First-principles data

r2SCAN+rVV10 gives the silicon carbide (100) (F$\bar{4}$3m)/calcium scandate (001) (Pnma) interface a shortest nearest-neighbour distance across the interface of 1.50 Å.